Computed values

With HSE06 ΔSCF on r²SCAN+rVV10 geometries, we obtain for a C atom (in a molecule with no bond to the surface; bonded to 3 H and C; one of 2 alike) of intact adsorbed SiHMe(OEt)2 on SiO2(101) (α-cristobalite, single SiOH: 4.9 nm⁻²) (adsorbed at a surface density of 0.61 × 10¹⁴ per cm²) (remark: not checked against measurements) a core-level C 1s binding-energy shift (relative to C bonded to 3 H and C in gaseous SiHMe(OEt)2) of -0.08 eV.